Calculated properties

crystal; space group; case; observed; functional; resistivity from phonons at 300 K (in the basal plane) [μΩ cm]; resistivity from phonons at 300 K (along c) [μΩ cm]; electron-phonon coupling constant λ; electrons' mean free path at 300 K [nm]
MoMgZn2; #123; in the MoAgZn2 lattice; -; PBEsol; 17.11; 26.34; 0.614; 5.603
BaZnCu; P-6m2; -; -; PBEsol; 18.34; 28.83; 0.432; 6.897
Ta2RhSi2; P4/mbm; -; -; r2SCAN; 93.77; 83.78; 0.665; 2.494
Ti4InC2S; P-6m2; -; -; r2SCAN; 14.22; 34.08; 0.141; 14.97
CdAg; I41/amd; on the lattice of AuAg; unstrained CdAg (Pm-3m): resistivity 6.6 μΩ cm (298 K); PBEsol; 2.886; 3.188; 0.222; 29.42
Ta3Nb2; #139; -; -; r2SCAN; 17.25; 19.95; 1.166; 2.724
TiMo3; #129; -; -; r2SCAN; 7.112; 17.17; 0.293; 10.73
MgPt2Ga; #139; -; -; r2SCAN; 8.252; 3.462; 0.246; 25.84